{"compound": "AsGa", "space_group": "F-43m", "system": "ordered C-for-Ga substitution (1 per 8 Ga sites), neutral Ga7CAs8 cell of symmetry F-43m, in tension along [111], other stresses relaxed", "method": "DFT-PBEsol", "true tensile stress at 1% strain [GPa]": 1.15, "true tensile stress at 2.5% strain [GPa]": 2.80, "true tensile stress at 5% strain [GPa]": 5.21, "true tensile stress at 6.2% strain [GPa]": 6.04, "true tensile stress at 7.5% strain [GPa]": 6.62, "true tensile stress at 10% strain [GPa]": 7.33}
{"compound": "wurtzite OZn", "space_group": "P6_3mc", "system": "lithium substitutional on zinc (LiZn), net spin 1 μB at charge 0 and 0 μB at charge -1", "method": "DFT-HSE06", "remark": "this level is far from its measurements; from an extrapolated curve; such values missed their lab check", "lattice relaxation energy in charge state 0, starting from the relaxed structure of charge state -1 [eV]": 0.44, "Huang–Rhys S of the final charge state 0 after a vertical transition at the geometry of charge state -1": 14}
{"compound": "clean Mo(110)", "system": "TaCl5 adsorbed on a full inhibitor layer of aniline (bound by aniline → C6H6N* + ½ H2; 2.6 per nm²), less one molecule per cell,, 1.54 nm² cell", "method": "r2SCAN+rVV10", "remark": "not checked against measurements", "molecular adsorption energy (negative if bound) [eV]": -3.87}
{"compound": "gas-phase reaction [Sc(NMe2)3]2 → 2 Sc(NMe2)3", "method": "a collision-limit estimate on PBE0-D3(BJ)", "remark": "not checked against measurements", "upper-limit estimate of log10(k∞ / s⁻¹) at T = 200 °C": -8.0, "upper-limit estimate of log10(k∞ / s⁻¹) at T = 300 °C": -3.2, "upper-limit estimate of log10(k∞ / s⁻¹) at T = 400 °C": 0.1}
{"compound": "a-GaZnO (Ga:Zn = 5:1)", "system": "Ga atom (neighbours O at 1.82, 1.85, 1.87 and 1.87 Å; nearest metal Ga at 3.02 Å; 4.5 Å from the defect) at an O vacancy holding one H (charge 0; as H on metal; the missing O was bonded to 2 Ga and 1 Zn; nearest metals Ga at 1.8 Å, Zn at 2.0 Å, Ga at 2.2 Å, Ga at 2.6 Å and Ga at 2.8 Å)", "method": "LAK on r2SCAN geometries", "remark": "a learned potential made the glass; this form is never the stable one in HSE06", "Ns↑ − Ns↓ in the atom's PAW sphere [electrons]": 0.004, "p spin population ρp inside the atom's PAW sphere [electrons]": 0.003, "d component of the site-projected spin magnetisation (PAW sphere) [electrons]": 0.001}
{"compound": "Mo3Al", "space_group": "Pm-3n", "system": "interstitial C", "method": "RPBE", "remark": "not checked against measurements", "defect formation energy relative to the lowest-energy C site at the Mo-rich limit where a native defect becomes spontaneous [eV]": 0.00, "defect formation energy relative to the lowest-energy C site at the Al-rich limit where a native defect becomes spontaneous [eV]": 0.00, "formation energy above that of the most favorable C site, for chemical potentials at the middle of their allowed range [eV]": 0.00}
{"compound": "clean Ir(111)", "system": "surface Ir atom (bonded to 9 Ir, and to Si of the adsorbate; 0.1 Å above the adsorbate-free surface's top heavy atom; one of 2 alike) beside reacted SiH2I2 (split into SiH (on Ir), H (on Ir) and 2 × I (on Ir)), coverage 0.98 per nm²", "method": "PBEsol ΔSCF on r2SCAN+rVV10 geometries", "remark": "its lab check passed, but had no case like this; other products may be lower", "Ir 4f7/2 binding energy (referenced to the Fermi level, calibrated to one measured line) [eV]": 60.38, "iridium 4f7/2 core-electron binding energy shift (ΔCEBE) from the same level in the substrate [eV]": -0.42}
{"compound": "amorphous HfO2 with 6.7 OH/nm²", "system": "reaction O-H* + Hf(NEtMe)4 → O-Hf(NEtMe)3* + HNEtMe (Hf(NEtMe)4 = tetrakis(ethylmethylamido)hafnium) at a full inhibitor layer of butanethiol (bound by BuSH + OH* → C4H9S* + H2O; 3.3 per nm²), 1.19 nm² cell, gas at 10 Pa", "method": "transition-state theory on HSE06-D3(BJ)//r2SCAN+rVV10", "remark": "not checked against measurements; a surface atom is drawn up, over an unknown barrier; from a constrained structure, not a true saddle; one patch of a glass that a learned potential made; the separated products may be too high; with estimated vibrations", "log10(r_net / s⁻¹) per site at 150 °C, competing reactions neglected": -14.8, "log10(r_net / s⁻¹) per site at 250 °C, competing reactions neglected": -13.4, "log10(r_net / s⁻¹) per site at 350 °C, competing reactions neglected": -12.4}